We ran r²SCAN on GaVMo3S8 (R3m) and found that its electron density of states mass is 9.5 m_e, its effective density of conduction states at 300 K is 7.3e+20 per cm³, its distance to the next conduction band of its spin is 0.00 eV, its distance to the conduction bottom of the other spin is 0.62 eV, its hole mass is 3.1 m_e and its hole density of states mass is 6.3 m_e.